Simulation summary

| Formula | Space group | Case | Functional | Remark | Surface formation energy [J/m^2] | experiment |
|---|---|---|---|---|---|---|
| Ir1 Ru2 Sc3(110) slab | P4/mmm | d_slab = 6.7 Å | PBEsol | - | 2.18 | - |
| Co1 Ge1 Mg1 Ru1(110) slab | F-43m | d_slab = 14.6 Å | r²SCAN | - | 1.72 | - |
| Br5 Cl1 Cs2 Ti1(100) slab | I4mm | d_slab = 14.9 Å | HSE06 | - | 0.07 | - |
| ZrTiB4 | P6/mmm | (11-20) surface, 4.6 Å film | SevenNet-l3i5 (machine-learned potential) | - | 2.87 | - |
| TaCrAlC | P63mc | (10-10) surface, 10.3 Å film | PBEsol | - | 3.12 | - |
| Cu2 Ga4 Ni1 Sr1(10-10) slab | R-3m | d_slab = 5.9 Å | BEEF-vdW | doubtful: it includes the strain energy of another functional's geometry | 0.93 | - |
| Ag1 Al3 Ni2(110) slab | P4/mmm | d_slab = 4.1 Å | HSE06 | doubtful: it includes the strain energy of another functional's geometry | 1.43 | - |
| Mo1 Nb2 Ti1(110) slab | Fm-3m | d_slab = 11.3 Å | r²SCAN | - | 2.26 | - |
| Al1 Cu3 Ni1(11-20) slab | R3m | d_slab = 6.5 Å | EAM (force field) | - | 1.61 | - |
| Pd1 Pt3(10-10) slab | P63/mmc | d_slab = 9.4 Å | EAM (force field) | doubtful: this method may have relaxed the cell to another structure than the given one | 2.01 | - |
| Mo1 Ni5(100) slab | Cmmm | d_slab = 5.3 Å | EAM (force field) | - | 1.85 | - |
| Lu1 O6 Sc1 Y2(010) slab | P21/c | d_slab = 10.9 Å | r2SCAN+D3(BJ)-ATM | - | 1.67 | - |
| RbSr2BiO5 | Immm | (100) surface, 8.5 Å film | MACE-MPA-0 (machine-learned potential) | - | 0.60 | - |
| Cu2 Ge3 Sr3(001) slab | Cmcm | d_slab = 7.9 Å | AM05 | doubtful: it includes the strain energy of another functional's geometry | 1.05 | - |
| Ag1 Cu8 Pt3(001) slab | C2/m | d_slab = 6.4 Å | vdW-DF2 | doubtful: it includes the strain energy of another functional's geometry | 0.91 | - |
| LaYAsSb | R3m | (11-20) surface, 10.8 Å film | HSE12s | doubtful: it includes the strain energy of another functional's geometry | 1.17 | - |
| Sc4STe5 | C2/m | (100) surface, 8.4 Å film | r2SCAN+SOC | doubtful: it includes the strain energy of another functional's geometry | 0.24 | - |
| Co1 Si1 Ta4(100) slab | I422 | d_slab = 9.2 Å | HISS+SOC | doubtful: it includes the strain energy of another functional's geometry | 3.51 | - |
| Zr5AgIn4 | P4/mmm | (101) surface, 9.2 Å film | vdW-DF3-opt1 | doubtful: it includes the strain energy of another functional's geometry | 1.75 | - |
| ScZr3Ru4 | R-3m | (10-10) surface, 5.3 Å film | r²SCAN | - | 2.44 | - |
| Au1 La3 Zn2(110) slab | P4/mmm | d_slab = 10.5 Å | LDA (VWN) | doubtful: it includes the strain energy of another functional's geometry | 0.95 | - |
| Al1 Au2 Zn2(100) slab | Cmc21 | d_slab = 8.7 Å | PET-OMat-S (machine-learned potential) | - | 0.89 | - |
| orthorhombic Cu2GeSe3(010) slab | - | d_slab = 11.7 Å | PET-MAD-S 1.6 (machine-learned potential) | - | 0.30 | - |
| MoCo3Ni4 | I4/mmm | (100) surface, 8.7 Å film | PBEsol | - | 2.89 | - |
| Bi2 Sb2 Te3(11-20) slab | R-3m | d_slab = 8.7 Å | r²SCAN | - | 0.34 | - |
| Cr1 Mo2 W1(110) slab | F-43m | d_slab = 8.7 Å | r²SCAN | doubtful | 3.08 | - |
| Cu1 V9(010) slab | Cmmm | d_slab = 4.0 Å | HSE03 | doubtful: it includes the strain energy of another functional's geometry | 2.46 | - |
| Pd1 Sn1 U1(10-10) slab | P63/mmc | d_slab = 12.8 Å | PBEsol+D3(BJ) | doubtful: it includes the strain energy of another functional's geometry | 2.16 | - |
| NaSr3Sb2H | Immm | (010) surface, 12.2 Å film | r²SCAN | - | 0.71 | - |
| Ta3Mo5 | I4/mmm | (100) surface, 11.2 Å film | EAM (force field) | - | 2.18 | - |
| bcc Cr(311) slab | - | d_slab = 3.8 Å | PBEsol+SOC | doubtful | 3.61 | Cr (bcc, Im-3m): mean surface energy 2.2 J/m² |
| Si1 W2(010) slab | Fddd | d_slab = 4.2 Å | r²SCAN | - | 2.57 | - |